Simulation summary

Calculations on an ordered monolayer of the carboxylic acid C11H5F17O2 (R-COOH → RCOO* + ½ H2, R = 1H,1H,2H,2H-perfluorodecyl) on bare Ag(111) (2.78 molecules per nm², 1 per cell) with rev-vdW-DF2 (remark: this kind of calculation missed its lab check; such tilts were far too large) yield an inclination of the molecular tails to the surface normal of 48 deg.
Calculations on an ordered monolayer of the carboxylic acid C7H6O2 (R-COOH → RCOO* + ½ H2, R = phenyl) on clean (100) facet of ZrN (grafting density 3.18 molecules/nm², 1 per simulation cell) with rev-vdW-DF2 (remark: this kind of calculation missed its lab check; such tilts were far too large) yield an inclination of the molecular tails to the surface normal of 11 deg.